Computed values

[r2SCAN molecular dynamics] bare InP(110) slab, recoil ejection of In from the surface, one run with a 6.631 eV kick on the In atom 0.64 Å under the highest atom, 3-fold In-P bonded to the surface, 25° from the outward normal at a random open azimuth, 1.47 nm² surface cell at 0 K: magnetic moment within the In's atomic spheres (at 162.27 fs) = 0.00 μB, magnetic moment within the In's atomic spheres (at 199.83 fs) = 0.01 μB, magnetic moment within the In's atomic spheres (at 245.75 fs) = 0.13 μB